Simulation summary

Formula, System, Method, Shortest Sc-H distance [Å], Sc-N distance [Å]
gaseous ScH2(NH2)⁺, "doublet, rearranged, cation of: amidodihydridoscandium", ωB97X-D3(BJ), 1.788, 2.277